{"formula": "the reaction HCOOH* → COOH* + H* on Ir(211) precovered with 9.1 CO per nm²", "case": "1.09 nm² cell", "xc": "r²SCAN+rVV10//rev-vdW-DF2", "remark": "the same calculation in rev-vdW-DF2 missed its lab check on clean surfaces' barriers; the clean surface's value is doubtful", "E_TS(covered) − E_TS(clean), both relative to the gas phase [eV]": 1.14}
{"formula": "the reaction Rh(acac)(CO)2* → Rh(CH3C(O)CHC(CH2)O)(CO)2* + H* on Rh(211) precovered with 1.7 acac per nm²", "case": "1.78 nm² cell, acac: acetylacetonate", "xc": "RPBE//rev-vdW-DF2", "remark": "it binds differently on the clean surface", "E_TS(covered) − E_TS(clean), both relative to the gas phase [eV]": 2.16}
{"formula": "surface reaction NH₃(ads) → NH₂(ads) + H(ads) on Cp-covered Mo(321) (2.4 Cp nm⁻²)", "case": "1.67 nm² of surface per periodic cell", "xc": "RPBE//rev-vdW-DF2", "remark": "the layer has a lower arrangement that the search missed; the clean surface's cell may differ in width", "E_TS(covered) − E_TS(clean), both relative to the gas phase [eV]": 0.76}
{"formula": "reaction Ru(C6H6)(tmm)* + O* → Ru(cyclo[CCHCHCHCHCH])(tmm)* + OH* on Ru(0001) precovered with 10.1 O per nm²", "case": "1.59 nm² cell, tmm: trimethylenemethane", "xc": "r²SCAN+rVV10//rev-vdW-DF2", "remark": "the same calculation in rev-vdW-DF2 missed its lab check on clean surfaces' barriers; only an estimate, as no saddle converged; the clean surface's cell may differ in width", "E_TS(covered) − E_TS(clean), both relative to the gas phase [eV]": 1.18}
{"formula": "reaction Co(acac)2* → Co(CH3C(O)CHC(CH2)O)(acac)* + H* on Si-terminated CoSi2(111) precovered with 4.7 I per nm²", "case": "1.49 nm² cell, acac: acetylacetonate", "xc": "r²SCAN+rVV10//rev-vdW-DF2", "remark": "the same calculation in rev-vdW-DF2 missed its lab check on clean surfaces' barriers; the layer rearranges into a higher form than its reference, and a lower one may exist; may be bound too weakly, as this method favours another spin; it binds differently on the clean surface", "E_TS(covered) − E_TS(clean), both relative to the gas phase [eV]": 1.47}